We ran PET-OMAD-S (machine-learned potential) on a neutral sulfur-site vacancy (site 2 of 9) in a sheet of HfSn₄S₉Se (30-atom cell, μi = μi(pure element)) and found that its ΔEf is 1.74 eV. We ran DFT (LDA) on a neutral S-on-Sn antisite (next to 2 Se and 4 Te) in Sn2SSeTe2 (C2/m) (36-atom cell, from the pure elements) and found that its ΔEf is 1.01 eV. We ran r²SCAN+rVV10 on neutral boron at an interstitial site in rhombohedral SrPtAl₂ (R3̄m) (32-atom cell, μi = μi(pure element)) and found that its ΔEf is 0.57 eV. When a neutral copper-on-germanium antisite in monoclinic Cu₅Ge (C2/m) (Cu-rich limit, 36-atom supercell) is calculated with DFT (PBEsol), the ΔEf is 0.00 eV. When neutral boron at an interstitial site in cubic SrAu₄Sb (F4̄3m) (24-atom cell, μi = μi(pure element)) is calculated with DFT (PBEsol), the ΔEf is 1.39 eV. We ran hybrid DFT (HSE06) on a neutral platinum-site vacancy (site 2 of 3) in tetragonal Ca₂Pt₄ZnSn₃ (P4̄m2) (30-atom cell, μi = μi(pure element)) (remark: doubtful: it includes the strain energy of another functional's geometry) and found that its ΔEf is 0.74 eV. We ran DFT (r2SCAN) on a neutral carbon-site vacancy (site 6 of 8) in rhombohedral TaSiC₂ (R3m) (48-atom cell, μi = μi(pure element)) and found that its ΔEf is 0.86 eV. When a neutral C interstitial in Ti2NbC2N (I4mm) (30-atom cell, from the pure elements) is calculated with hybrid DFT (HSE06) (remark: doubtful: it includes the strain energy of another functional's geometry), the ΔEf is 4.93 eV. When a neutral selenium-on-phosphorus antisite in monoclinic AlPSe₃ (C2/m) (30-atom cell, μi = μi(pure element)) is calculated with DFT (LDA) (remark: doubtful: it includes the strain energy of another functional's geometry), the ΔEf is 0.71 eV. When a neutral cobalt-on-nickel antisite (next to 8 Cu and 4 Ni) in tetragonal CoNi₃Cu₄ (P4̄m2) (32-atom cell, μi = μi(pure element)) is calculated with DFT (r2SCAN), the ΔEf is 0.19 eV. When a neutral tin-site vacancy (site 2 of 4) in monoclinic Sn₄GeSi₉ (Cm) (42-atom cell, μi = μi(pure element)) is calculated with PET-OMAD-S (machine-learned potential), the ΔEf is -0.41 eV. We ran r²SCAN+SOC on a neutral Pd vacancy (next to 10 Ag and 2 Pd) in Pd3Ag5 (Cmmm) (32-atom cell, Ag-rich) (remark: doubtful: it includes the strain energy of another functional's geometry) and found that its ΔEf is 0.83 eV. When a neutral titanium-on-zirconium antisite in tetragonal ordered Zr₀.₅Ti₀.₅PdCuAl (P4̄m2) (32-atom cell, μi = μi(pure element)) is calculated with DFT (PBEsol), the ΔEf is 0.27 eV. When a neutral phosphorus-site vacancy in tetragonal LaCo₂SiP (I4mm) (25-atom cell, μi = μi(pure element)) is calculated with DFT (PBEsol), the ΔEf is 4.17 eV. When a neutral palladium-on-antimony antisite in trigonal Pd₂SbTe₃ (P3̄) (36-atom cell, μi = μi(pure element)) is calculated with PET-OMat-S (machine-learned potential), the ΔEf is 0.47 eV. When a neutral Bi vacancy in In2BiSbTe4 (P2/m) (32-atom cell, from the pure elements) is calculated with SOGGA (remark: doubtful), the ΔEf is 0.38 eV.